Computed values

Task: estimate the r²SCAN result for Nb$_5$GaSb$_2$ [I4/mcm].
Answer: bulk elastic modulus 174 GPa

Q: What does r2SCAN+U give for Mg2NiIrO6 [P21/c]?
A: The elastic shear modulus is 77.6 GPa, the modulus of elasticity is 201 GPa, the Poisson's ratio ν is 0.29, the crystallographic density D$_x$ is 6.61 g/cc, the modulus of hydrostatic compression is 160 GPa and the A$_U$ is 0.11.

Task: estimate the r²SCAN result for YNiRh [Imma].
Answer: E$_f$ -0.60 eV/atom

Task: estimate the r²SCAN result for ordered Zr$_{0.5}$Ti$_{0.5}$Zn$_2$ [Pmmm].
Answer: Zr 4d partial density of states at the Fermi level per eV per Zr atom 1.42, Ti 3d partial density of states at the Fermi level per eV per Ti atom 1.46 and Zn 3d partial density of states at the Fermi level per eV per Zn atom 0.020

Task: estimate the r²SCAN result for La2IrPd [P21/m].
Answer: L* value 78, colour parameter a* -3, CIELAB b* 1 and C* (CIELAB color) 3

Task: estimate the r²SCAN result for Rh$_5$In$_6$ [Immm].
Answer: Bader volume averaged over Rh sites 18.7 Å3 and Bader volume averaged over In sites 16.7 Å3

Task: estimate the r²SCAN result for Mg2Ti2Ir3 [R-3m].
Answer: Bader volume averaged over Mg sites 6.4 Å3, Bader volume averaged over Ti sites 9.7 Å3 and Bader volume averaged over Ir sites 28.3 Å3

Task: estimate the r2SCAN+rVV10 result for NaSnP [P6$_3$mc].
Answer: electron effective mass for density of states calculations 1.1 m0, CB effective density of states at 300 K 2.8e+19 cm⁻³, gap to the next-higher conduction band 0.83 eV, hole effective mass 0.48 m0, hole DOS effective mass 2.8 m0 and valence-band effective DOS at 300 K 1.2e+20 cm⁻³